Calculated properties

compound & system & functional & result \\
\hline
(CH3)3CNH2 adsorbed on Mo(110) precovered with 3.6 PF3 per nm² & 1.12 nm² cell & rev-vdW-DF2 & net Bader charge of the adsorbate 0.14 e; change in surface work function after adsorption -0.63 eV; maximum harmonic vibrational wavenumber of the adsorbate 3369 cm^-1 \\
adsorbed CHC(O)CCO on Ir(211) & - & rev-vdW-DF2 & net Bader charge of the adsorbate -0.65 e; work-function difference between the surface with and without the adsorbate, one adsorbate per 1.09 nm² 0.66 eV; maximum harmonic vibrational wavenumber of the adsorbate 2981 cm^-1 \\
α-cristobalite SiO₂(101) (4.9 single silanols per nm²) with adsorbed HI & molecular adsorption, coverage 0.61 nm⁻² & r2SCAN+rVV10 & net Bader charge of the adsorbate 0.01 e; VL shift upon adsorption 0.02 eV \\
adsorbed Ru(CH₂CHCHCH) on Ru(101̄5) & - & rev-vdW-DF2 & net Bader charge of the adsorbate -0.42 e; work-function difference between the surface with and without the adsorbate, one adsorbate per 1.35 nm² -0.32 eV; maximum harmonic vibrational wavenumber of the adsorbate 3067 cm^-1 \\
Rh(C2H4)2Cp adsorbed on Rh(111) precovered with 1.3 (Cp) per nm² & 1.57 nm² cell & rev-vdW-DF2 & net Bader charge of the adsorbate -0.03 e; change in surface work function after adsorption -0.53 eV; maximum harmonic vibrational wavenumber of the adsorbate 3109 cm^-1 \\
pyridine adsorbed on Si(110), with one H on each top Si atom & coverage 0.80 per nm², intact & r2SCAN+rVV10 & net Bader charge of the adsorbate 0.00 e; VL shift upon adsorption -0.16 eV \\